Formula & Case & Functional & Remark & Result \\
\hline
the reaction CH2C(C)CH* → CH2CC* + CH* on Ru(0001) precovered with 3.9 O per nm² & 1.02 nm² cell & rev-vdW-DF2 & not checked against measurements & energy of reaction with all species adsorbed separately -0.27 eV \\
clean Mo(110) & reaction C2H5O* + H2O → EtOH + OH* at a full inhibitor layer of ethanol (bound by EtOH → C2H5O* + ½ H2; 5.9 per nm²), 1.54 nm² supercell & rev-vdW-DF2//r²SCAN+rVV10 & r2SCAN+rVV10 missed its lab check on layers' densities and losses; the reference surface relaxed to a lower form & energy change of reaction from isolated reactants to adsorbed products -0.55 eV; overall reaction energy, separated reactants to separated products 0.22 eV; overall reaction energy, separated reactants to separated products (annealed surface) 0.04 eV; desorption energy of the gaseous by-product 0.77 eV \\